Calculated properties

Experimentally, SnO2 (rutile, P42/mnm) has a band gap of 3.7 eV (0 K). Within DFT (LDA), anatase-type tin(IV) oxide (I4_1/amd) is found to have a calculated smallest direct gap of 2.268 eV.